When an orthorhombic (Pca2_1) Hf₀.₅Zr₀.₅O₂(001) ferroelectric capacitor with Ta-terminated TaN(111) electrodes at zero bias (ordered alloy slab spanning 8 cation planes, NaCl-structure TaN constrained to the film's in-plane lattice, one domain, abrupt interfaces, 1/2 extra fluorine per outermost cation at the top interface, P referenced to cubic fluorite and pointing at that interface) is calculated with r²SCAN+rVV10 (remark: not checked against measurements; an electrode reconstructed; an electrode reconstructed in the reference capacitor), the change in electron barrier height at the top interface relative to the stoichiometric interface is -1.06 eV. We ran PBEsol on r²SCAN+rVV10 geometries on (111)-oriented polar orthorhombic HfO₂ (space group Pca2_1) between short-circuited (0001)-oriented ruthenium electrodes (6 cation planes thick, hcp Ru strained to fit the film, abrupt single-domain model, polarization counted from cubic fluorite, with 1/2 F added for each outermost cation at its top interface, polarized toward the top interface) (remark: not checked against measurements) and found that its change in electron barrier height at the top interface relative to the stoichiometric interface is -0.04 eV. We ran LDA on r²SCAN+rVV10 geometries on an orthorhombic (Pca2_1) Hf₀.₅Zr₀.₅O₂(001) ferroelectric capacitor with Ti-terminated TiN(111) electrodes at zero bias (8 cation planes thick, ordered alloy, rock-salt TiN strained to fit the film, abrupt single-domain model, polarization counted from cubic fluorite, with Hf in place of all the outermost cations at its top interface, polarized toward the top interface) (remark: not checked against measurements; the reference film became distorted at an interface) and found that its change in electron barrier height at the top interface relative to the stoichiometric interface is 0.56 eV. When a shorted capacitor of wurtzite AlN (0001) between Pt(111) electrodes (8 cation planes thick, fcc Pt strained to fit the film, abrupt single-domain model, with 1 N removed and 1 O added for each outermost cation at its top interface, polarized away from the top interface) is calculated with PBEsol on r²SCAN+rVV10 geometries (remark: not checked against measurements; an electrode reconstructed; an electrode reconstructed in the reference capacitor), the change in electron barrier height at the top interface relative to the stoichiometric interface is -0.61 eV. When a short-circuited Ir(111)/Hf₀.₅Zr₀.₅O₂(111)/Ir(111) capacitor with the film in the ferroelectric Pca2_1 phase (6 cation planes thick, ordered alloy, fcc Ir strained to fit the film, abrupt single-domain model, polarization counted from cubic fluorite, with 1/2 O added for each outermost cation at its top interface, polarized away from the top interface) is calculated with PBEsol on r²SCAN+rVV10 geometries (remark: not checked against measurements), the change in electron barrier height at the top interface relative to the stoichiometric interface is 0.67 eV. When (001)-oriented polar orthorhombic Hf₀.₅Zr₀.₅O₂ (space group Pca2_1) between short-circuited (110)-oriented tungsten electrodes (8 cation planes thick, ordered alloy, bcc W strained to fit the film, abrupt single-domain model, polarization counted from cubic fluorite, with Mg in place of all the outermost cations and 1 O removed for each outermost cation at its top interface, polarized toward the top interface) is calculated with LDA on r²SCAN+rVV10 geometries (remark: not checked against measurements; the film became distorted at an interface), the change in electron barrier height at the top interface relative to the stoichiometric interface is 0.27 eV. When (001)-oriented polar orthorhombic HfO₂ (space group Pca2_1) between short-circuited (110)-oriented tungsten electrodes (8 cation planes thick, bcc W strained to fit the film, abrupt single-domain model, polarization counted from cubic fluorite, with 1/2 O added and 1/2 H added for each outermost cation at its top interface, polarized away from the top interface) is calculated with TASK on r²SCAN+rVV10 geometries (remark: not checked against measurements), the change in electron barrier height at the top interface relative to the stoichiometric interface is 0.24 eV. We ran PBEsol on r²SCAN+rVV10 geometries on a shorted capacitor of wurtzite AlN (0001) between Ru(0001) electrodes (8 cation planes thick, hcp Ru strained to fit the film, abrupt single-domain model, with 1/3 N removed for each outermost cation at its top interface, polarized toward the top interface) (remark: not checked against measurements; a band edge may be pinned at the Fermi level; sensitive to the k-mesh in the reference capacitor) and found that its change in electron barrier height at the top interface relative to the stoichiometric interface is -2.53 eV.